{"formula": "amorphous SiO2 with 4.1 OH per nm²", "case": "reaction [C2H3O2]* + Zr(NMe2)4 → NMe2* + [C2H3O2]Zr(NMe2)3 (Zr(NMe2)4 = tetrakis(dimethylamido)zirconium) at a full inhibitor layer of acetic acid (bound by AcOH + OH* → C2H3O2* + H2O; 3.4 per nm²), less one molecule per cell,, 1.45 nm² cell", "xc": "r²SCAN+rVV10", "remark": "an unconfirmed saddle; one patch of a glass that a learned potential made; the slab has a lower form", "reacting Zr-O distance at the transition state [Å]": 3.36, "reacting N-Si distance at the transition state [Å]": 1.76, "reacting Zr-N distance at the transition state [Å]": 2.69, "reacting O-Si distance at the transition state [Å]": 2.35}
{"formula": "gaseous NbO(NH2)⁻", "case": "quartet, anion of: amidooxoniobium", "xc": "ωB97X-D3(BJ)", "remark": "a ground state's spin is unsure", "ZPVE [eV]": 0.705, "lowest harmonic vibrational wavenumber [cm⁻¹]": 166, "maximum harmonic vibrational wavenumber [cm⁻¹]": 3637}
{"formula": "the gas-phase abstraction MoOCl4 + CH3 → MoOCl3 + CH3Cl", "xc": "transition-state theory with Eckart tunneling on PW6B95-D3(BJ)//ωB97X-D3(BJ)", "remark": "not checked against measurements; overstated, as the saddle lies below the reactants", "log10 of the high-pressure-limit rate constant (cm³ molecule⁻¹ s⁻¹) at 100 °C": -9.9, "log10 of the high-pressure-limit rate constant (cm³ molecule⁻¹ s⁻¹) at 200 °C": -10.2, "log10 of the high-pressure-limit rate constant (cm³ molecule⁻¹ s⁻¹) at 300 °C": -10.4, "log10 of the high-pressure-limit rate constant (cm³ molecule⁻¹ s⁻¹) at 400 °C": -10.5}
{"formula": "SiH2(NEt2)2 adsorbed on bare Ir(111)", "case": "coverage 0.63 per nm², intact", "xc": "rev-vdW-DF2", "remark": "the same calculation in r2SCAN+rVV10 missed its lab check; at best metastable, as a reacted form is lower in r2SCAN+rVV10", "E_slab+ads − E_slab − E_ads,free [eV]": -1.35}
{"formula": "bare (110) face of tungsten", "case": "reaction Ta(NtBu)(NMe2)3 → Ta(NtBu)(NMe2)2* + NMe2* (Ta(NtBu)(NMe2)3 = (tert-butylimido)tris(dimethylamido)tantalum) at a full inhibitor layer of aniline (bound by aniline → C6H6N* + ½ H2; 2.0 per nm²), lateral cell area: 1.48 nm²", "xc": "rev-vdW-DF2//r²SCAN+rVV10", "remark": "not checked against measurements", "ΔETS (vs. separated reactants) [eV]": -0.25, "ΔE‡ (from the adsorbed state) [eV]": 0.70, "increase in TS energy caused by the inhibitor, relative to the uninhibited surface, each at its best site [eV]": 3.46, "final-state energy with products adsorbed, relative to reactants at infinite separation [eV]": -1.05}
{"formula": "Si2N2O (amorphous, surface groups per nm²: 1.7 NH2, 3.4 OH, 3.4 NH)", "case": "etch step (*NH)2(*O)SiF + HF(g) → (*NH)2SiF2 + *OH (HF breaking the Si-O back bond), starting coordination of the Si site: 1 F at 1.59 Å + 1 O at 1.64 Å + 2 N at 1.69, 1.71 Å, scissile bond 1.64 Å, A_cell = 1.18 nm²", "xc": "HSE06-D3(BJ)//r²SCAN+rVV10", "remark": "not checked against measurements; its edge-sharing tetrahedra may be unusually reactive; one patch of a glass that a learned potential made; one site of one small amorphous model; the surface is metastable, as it has a lower form", "energy of reaction (infinitely separated reactants to product) [eV]": -0.61}
{"formula": "Cu(111) (clean surface)", "case": "ordered monolayer of the thiol C7H8S (R-SH → RS* + ½ H2, R = benzyl), coverage 4.55 molecules nm⁻², 2 per surface cell", "xc": "rev-vdW-DF2", "remark": "this kind of calculation missed its lab check; without the metal adatoms that real thiolates bind", "molecular layer thickness, taken as the vertical distance from the uncoated surface's top atom to the layer's top atom, H not counted [Å]": 7.1}
{"formula": "Ge–H bond cleavage in the germanium cluster model GeH(GeH3)F-H by HF2⁻ in aqueous solution", "case": "direct mechanism with no adduct intermediate, 3 additional explicit waters, etchant concentration 1 mol/L", "xc": "LC-ωPBE-D3(BJ)/SMD//B3LYP-D4", "remark": "this method missed its lab check; ωB97M-V's barriers for Ge and SiGe are far above those from measured etch rates", "free energy of activation ΔG_act (25 °C, max. rise from reactants or any prior minimum) [kJ/mol]": 128.8, "base-10 logarithm of the per-bond Eyring rate in s⁻¹ at 25 °C and an etchant concentration of 1 mol L⁻¹": -9.8}